Calculated properties

crystal  symmetry  case  method  remark  result
the gas-phase dissociative electron attachment e⁻ + Hdmae → (CH3)2NCH2CH2 + OH⁻  -  parent molecule: 2-dimethylaminoethanol  ωB97M-V//ωB97X-D3(BJ)  not checked against measurements  thermochemical threshold energy at 0 K 2.36 eV
gas-phase dissociative ionization e⁻ + SiMe2(vinyl) → SiMe(vinyl)⁺ + CH3 + 2 e⁻  -  -  ωB97M-V//ωB97X-D3(BJ)  not checked against measurements  thermochemical threshold energy at 0 K 10.24 eV
single Ir adatom on 4H-SiC(0001), with one H on each top Si atom  -  -  r2SCAN+rVV10  -  distance to the nearest H atom (at the easiest hop's saddle) 1.59 Å; height above the clean surface's outermost atom (at the easiest hop's saddle) 0.52 Å; Bader charge (at the easiest hop's saddle) -0.49 e; magnitude of its Hirshfeld spin moment (at the easiest hop's saddle) 0.88 μB
the gas-phase ligand exchange TiCl4 + Si2H6 → TiHCl3 + SiH3SiH2Cl  -  -  ωB97X-D3(BJ)  -  activation entropy at 298 K and 1 bar (from separated reactants, singlet path) -137.4 J/(mol K); zero-point contribution to the activation enthalpy (from separated reactants, singlet path) 3.8 kJ/mol
Si:Te (Fd-3m, [Te] = 7.7×10²⁰ cm⁻³, 1.56% of Si sites)  -  neutral dopants in a periodic supercell, undoped r2SCAN lattice parameters, without SOC  HSE06 on r2SCAN geometries  this method missed its lab check  optical effective mass (undoped host with as many electrons in rigid bands) 0.359 m_e; unscreened plasma energy (undoped host with as many electrons in rigid bands) 2.44 eV
beta-Ta<sub>2</sub>H  C222  -  RPBE//rev-vdW-DF2  not checked against measurements  harmonic free energy of formation at 200 °C (from solid Ta and H2 gas at 1 bar) 0.027 eV/atom; harmonic free energy of formation at 300 °C (from solid Ta and H2 gas at 1 bar) 0.054 eV/atom; harmonic free energy of formation at 400 °C (from solid Ta and H2 gas at 1 bar) 0.081 eV/atom
antipolar o-HfO<sub>2</sub> (Pbca) with 6.25% Nd cation substitution compensated by 1.56% vacancies on the O sublattice  -  zero stress, one Hf<sub>30</sub>Nd<sub>2</sub>O<sub>63</sub> special quasirandom structure (SQS)  HSE06 on r2SCAN+rVV10 geometries  not checked against measurements; 4f levels left out  highest filled level relative to the polar Pca21 phase's (aligned at the anions) -0.09 eV; lowest empty level relative to the polar Pca21 phase's (aligned at the anions) 0.64 eV
β-Si3N4(0001) with 6.0 NH2 and 6.0 NH per nm²  -  reaction N-Ta(NMe2)4* + NH3 → N-Ta(NH2)(NMe2)3* + HNMe2 (co-reactant's ligand exchange; following N-H* + Ta(NMe2)5 → N-Ta(NMe2)4* + HNMe2; the grafted Ta is bonded to one NH of the surface), 1.50 nm² cell  r2SCAN+rVV10  not checked against measurements  adsorption energy before reaction (negative if bound) -0.35 eV; reaction energy (from the separated reactants to the separated products) -0.12 eV; reaction energy (from the separated reactants to the separated products, at the best site found) -0.22 eV; reaction energy (from the separated reactants to the adsorbed products, before desorption) -0.29 eV; desorption energy of the gaseous product 0.17 eV